compound	system	method	remark	pristine-wall migration barrier for the same area of wall [eV]
vacancy of O at the head-to-tail 90° domain wall on (101) in tetragonal PbTiO3	+2 charge state, defect on the (0.5, 0, 0.5) site of the nonpolar parent phase's unit cell, one defect for every 89 Å² of wall	r2SCAN on r2SCAN+rVV10 geometries	not checked against measurements; a lower bound	0.047
N substituting for O at a (011)-oriented head-to-tail 90° domain wall in ferroelectric orthorhombic Hf0.5Zr0.5O2 (Pca21)	a twin that exchanges b and c, by the operation (a,c,b), cations ordered in planes that alternate along a, charge -1, defect at (0.25, 0.75, 0.75) of the non-polar parent's cell, 3-fold O site, one defect per 75 Å² of wall, wall moving with oxygen staying in its cation tetrahedron	LDA on r2SCAN+rVV10 geometries	not checked against measurements	0.088
N-doped 180° (100) domain wall (N on the O site) in the polar orthorhombic Pca2_1 phase of HfO2	with the tetragonal pattern reversed and the polar layers in register, charge -1, defect at (0.25, 0.75, 0.25) of the non-polar parent's cell, 3-fold O site, one defect per 51 Å² of wall, wall moving with oxygen crossing the cation plane	r2SCAN+rVV10	not checked against measurements	0.097
substitutional Mg on the Ga site at the 180° domain wall lying in the (10-10) plane of wurtzite GaN	zigzag inversion domain boundary (IDB*), charge state q = -1, one defect per 197 Å² of wall, planar wall motion	r2SCAN on r2SCAN+rVV10 geometries	not checked against measurements	6.649
Y in place of Hf paired with a vacancy of O at the 180° domain wall on (100) in polar orthorhombic (Pca21) HfO2	with the tetragonal pattern kept and the polar layers in register, charge +1, defect at (0, 0, 0) and (0.25, -0.25, 0.25) of the non-polar parent's cell, 3-fold O site, one defect per 51 Å² of wall, wall moving with oxygen staying in its cation tetrahedron	r2SCAN on r2SCAN+rVV10 geometries	not checked against measurements; depends on the cell's width	0.321
Gd substituting for Hf at a (011)-oriented head-to-tail 90° domain wall in ferroelectric orthorhombic HfO2 (Pca21)	(a,c,b) twin with b and c interchanged, q = -1, defect site (0, 0, 0) in the nonpolar reference cell, 1 defect per 74 Å² of DW, DW migration with each O staying inside its cation tetrahedron	r2SCAN+rVV10	not checked against measurements	0.069
Y-doped 180° (010) domain wall (Y on the Hf site) in the polar orthorhombic Pca2_1 phase of Hf0.5Zr0.5O2	tetragonal distortion pattern retained, polar layers in registry, cations ordered in alternating (001) planes, q = -1, defect at fractional coordinates (0, 0, 0) of the nonpolar parent, 53 Å² of wall per defect, wall migration without O atoms leaving their cation tetrahedra	PBEsol on r2SCAN+rVV10 geometries	not checked against measurements	0.127
O-site vacancy at the (010)-plane 180° domain wall in Pca2₁ orthorhombic Hf0.5Zr0.5O2	tetragonal mode preserved across the wall, polar layers in registry, layered cation order along c, q = +2, defect at (0.25, 0.25, 0.25) in the nonpolar parent cell, 4-fold coordinated O site, one defect per 53 Å² of wall, wall motion with O remaining in its cation tetrahedron	LDA on r2SCAN+rVV10 geometries	not checked against measurements	0.080
substitutional C on the N site at the 180° domain wall lying in the (10-10) plane of wurtzite AlN	zigzag IDB* held planar during migration, +4% biaxial strain normal to the polar axis, one defect in charge state -1 per 94 Å² of boundary	r2SCAN+rVV10	not checked against measurements	2.007
Al_Hf–V_O complex at the 180° (100) domain wall in orthorhombic Pca2_1 HfO2	with the tetragonal pattern reversed and the polar layers in register, charge +1, defect at (0, 0, 0) and (0.25, -0.25, -0.25) of the non-polar parent's cell, 3-fold O site, one defect per 51 Å² of wall, wall moving with oxygen crossing the cation plane	PBEsol on r2SCAN+rVV10 geometries	not checked against measurements	0.103
substitutional Zn on the Ga site at the 180° domain wall lying in the (10-10) plane of wurtzite GaN	zigzag inversion domain boundary (IDB*), charge state q = -1, one defect per 99 Å² of wall, planar wall motion	PBEsol on r2SCAN+rVV10 geometries	not checked against measurements	3.305
tungsten substituted for niobium at the 180° domain wall on the (11-20) plane of LiNbO3 (space group R3c)	Y wall, defect charged +1, at (0, 0, 0) of the rhombohedral cell of the unpolarized parent, 82 Å² of wall for each defect	PBEsol on r2SCAN+rVV10 geometries	not checked against measurements	0.172
O-site vacancy at the (010)-plane 180° domain wall in Pca2₁ orthorhombic HfO2	DW type: tetragonal pattern conserved with no polar-layer offset, charge: +2, defect position in nonpolar parent cell: (0.25, 0.75, 0.25), site: 3-fold O, DW area per defect: 106 Å², DW motion: O stays in its cation tetrahedron	LDA on r2SCAN+rVV10 geometries	not checked against measurements	0.377
a proton bound to O at the 180° domain wall on (010) in polar orthorhombic (Pca21) HfO2	with the tetragonal pattern kept and the polar layers in register, charge +1, defect at (0.25, 0.75, 0.25) of the non-polar parent's cell, 3-fold O site, one defect per 53 Å² of wall, wall moving with oxygen staying in its cation tetrahedron	r2SCAN+rVV10	not checked against measurements	0.264
a vacancy of Al paired with O in place of N at the 180° domain wall on (10-10) in wurtzite AlN	the zigzag inversion boundary IDB*, charge -2, defect at (0.333, 0.667, 0) and (-0.333, 0.333, 0) of the non-polar parent's cell, one defect per 93 Å² of wall, wall moving held flat	LDA on r2SCAN+rVV10 geometries	not checked against measurements	2.976
Nb in place of Hf at the 180° domain wall on (010) in polar orthorhombic (Pca21) HfO2	with the tetragonal pattern reversed and the polar layers in register, which is locally Pbca, charge +1, defect at (0, 0, 0) of the non-polar parent's cell, one defect per 53 Å² of wall, wall moving with oxygen crossing the cation plane	PBEsol on r2SCAN+rVV10 geometries	not checked against measurements	0.806
scandium replacing aluminum paired with a vacancy of nitrogen at the 180-degree domain wall on (11-20) in wurtzite AlN	armchair inversion domain wall kept flat as it moves, net defect charge +1, positions (0.333, 0.667, 0) and (-0.333, 0.333, 0) in the non-polar parent unit cell, 107 Å² of wall per defect pair	PBEsol on r2SCAN+rVV10 geometries	not checked against measurements	1.873
Si substituting for Hf at a (011)-oriented head-to-tail 90° domain wall in ferroelectric orthorhombic HfO2 (Pca21)	(a,c,b) twin with b and c interchanged, q = 0, defect site (0, 0, 0) in the nonpolar reference cell, 1 defect per 74 Å² of DW, DW migration with each O staying inside its cation tetrahedron	LDA on r2SCAN+rVV10 geometries	not checked against measurements	0.088
La_Hf–V_O complex at the 180° (010) domain wall in orthorhombic Pca2_1 HfO2	X_2^- mode changes sign across the DW, polar layers unshifted (locally Pbca), q = +1, pair at (0, 0, 0) and (0.25, -0.25, -0.25) in the nonpolar reference cell, O_3c site, 1 pair/53 Å² of DW, DW motion by O shifts across the cation plane	LDA on r2SCAN+rVV10 geometries	not checked against measurements	0.840
Al-doped 180° (110) domain wall (Al on the Hf site) in the polar orthorhombic Pca2_1 phase of Hf0.5Zr0.5O2	with the tetragonal pattern reversed and the polar layers in register, cations ordered in planes that alternate along c, charge -1, defect at (0, 0, 0) of the non-polar parent's cell, one defect per 74 Å² of wall, wall moving with oxygen crossing the cation plane	r2SCAN+rVV10	not checked against measurements; depends on the cell's width	0.245
substitutional Ti on the Al site at the 180° domain wall lying in the (11-20) plane of wurtzite AlN	armchair 180° wall, charge state +1, A = 107 Å² per defect, wall moved as a whole and held flat	r2SCAN on r2SCAN+rVV10 geometries	not checked against measurements	2.048
substitutional Mg on the Al site at the 180° domain wall lying in the (11-20) plane of wurtzite AlN	armchair 180° wall, charge state -1, A = 107 Å² per defect, wall moved as a whole and held flat	r2SCAN on r2SCAN+rVV10 geometries	not checked against measurements	2.048
co-substituted Sc_Al–O_N pair at the 180° (10-10) DW in wurtzite-phase AlN	IDB* (zigzag) domain wall, total defect charge q = +1, defect at x, y, z = (0.333, 0.667, 0) and (0.333, 0.667, 0.5) in the non-polar parent phase cell, one per 93 Å² of wall area, no bowing or kinks during wall motion	LDA on r2SCAN+rVV10 geometries	not checked against measurements	2.976
La-doped 180° (100) domain wall (La on the Zr site) in the polar orthorhombic Pca2_1 phase of ZrO2	defect at (0, 0, 0) of the nonpolar prototype cell, charge state -1, one per 51 Å² of a wall that preserves the tetragonal pattern and polar-layer registry and moves with each O staying in its cation tetrahedron	LDA on r2SCAN+rVV10 geometries	not checked against measurements; depends on the cell's width	0.186